Formula, System, Theory, Remark, Result
subsurface S_i in RuAl(100) (Al termination), "1.4 S atoms/nm², most stable site 2.15 to 4.3 Å deep", r²SCAN+rVV10 on rescaled rev-vdW-DF2 geometries, the same calculation in rev-vdW-DF2 missed its lab check on pure metals, "E_abs (S reference: H₂S(g) − H₂(g), exothermic if < 0) 2.87 eV; energy referenced to sulfur adsorbed on the surface 4.77 eV"
atomic fluorine incorporated interstitially just below the (111)-oriented Cu surface, "2.0 F atoms/nm², most stable site 2.15 to 4.3 Å deep", BEEF-vdW on rescaled rev-vdW-DF2 geometries, the same calculation in rev-vdW-DF2 missed its lab check on pure metals, reaction energy for HF(g) → F(absorbed) + ½ H₂(g) (negative if exothermic) 2.56 eV; energy referenced to fluorine adsorbed on the surface 2.85 eV
subsurface H_i in Mo₃Si(110) (Si termination), "1.5 H atoms/nm², most stable site up to 2.15 Å deep", r²SCAN+rVV10 on rescaled rev-vdW-DF2 geometries, the same calculation in rev-vdW-DF2 missed its lab check on pure metals, absorption energy of H relative to ½ H₂(g) (negative = exothermic) 0.71 eV; energy referenced to hydrogen adsorbed on the surface 0.79 eV
atomic chlorine incorporated interstitially just below the (100)-oriented Rh surface, "1.7 Cl atoms/nm², most stable site 2.15 to 4.3 Å deep", r²SCAN+rVV10 on rescaled rev-vdW-DF2 geometries, the same calculation in rev-vdW-DF2 missed its lab check on pure metals; a host atom moved far off its site, reaction energy for HCl(g) → Cl(absorbed) + ½ H₂(g) (negative if exothermic) 5.33 eV; energy referenced to chlorine adsorbed on the surface 7.07 eV